Simulation summary

## 2H-WS2 [P63/mmc], C on S's site next to interstitial H, 2H polytype, at the measured lattice, charge -1
r²SCAN results
remark: such values missed their lab check, which had only other elements
initial-state W 4f core-level shift (CLS) in binding energy vs. pristine bulk, mean over 3 atoms 2.5 Å from the defect centre: -0.75 eV
initial-state S 2p core-level shift (CLS) in binding energy vs. pristine bulk, mean over 6 atoms 3.1 Å from the defect centre: -0.51 eV
initial-state chemical shift of the sulfur 2p binding energy for one atom 3.3 Å from the centre of the defect, referenced to the perfect lattice: -0.58 eV
initial-state chemical shift of the sulfur 2p binding energy for one atom 3.4 Å from the centre of the defect, referenced to the perfect lattice: -0.17 eV
initial-state S 2p core-level shift (CLS) in binding energy vs. pristine bulk, mean over 2 atoms 3.5 Å from the defect centre: -0.17 eV
initial-state chemical shift of the tungsten 4f binding energy for one atom 4.0 Å from the centre of the defect, referenced to the perfect lattice: -0.47 eV

## 2H-WSe<sub>2</sub>, O–H complex (O<sub>Se</sub>–H<sub>i</sub>), 2H polytype, experimental lattice constants, charge state -1
r²SCAN results
remark: such values missed their lab check, which had only other elements
initial-state W 4f core-level shift (CLS) in binding energy vs. pristine bulk, mean over 3 atoms 2.6 Å from the defect centre: -0.25 eV
initial-state Se 3d core-level shift (CLS) in binding energy vs. pristine bulk, mean over 6 atoms 3.2 Å from the defect centre: -0.35 eV
initial-state Se 3d core-level shift (CLS) in binding energy vs. pristine bulk, mean over 3 atoms 3.5 Å from the defect centre: -0.16 eV
initial-state chemical shift of the selenium 3d binding energy for one atom 3.8 Å from the centre of the defect, referenced to the perfect lattice: -0.43 eV
initial-state chemical shift of the tungsten 4f binding energy for one atom 4.2 Å from the centre of the defect, referenced to the perfect lattice: -0.23 eV
initial-state chemical shift of the tungsten 4f binding energy for one atom 5.4 Å from the centre of the defect, referenced to the perfect lattice: -0.34 eV